Crystal	Symmetry	System	measured	Method	Result
BN	Fmm2	-	-	LDA	relative energy vs. the wurtzite polymorph 47.01 meV per atom
rutile SnO<sub>2</sub>	-	+4.5% biaxial strain in the (001) plane, other dimensions held	unstrained SnO2 (P42/mnm): band gap = 3.5 eV (approximate)	HSE06@PBE	calculated electronic band gap 1.9 eV